Simulation summary

MgNb₂N₄ (Cm) | r2SCAN | density 5.10 g/cm³ | energy above competing phases 61 meV/atom | cohesive energy 5.94 eV/atom
hexagonal FeScO₃ | r2SCAN+U | net magnetic moment 0.00 μB/atom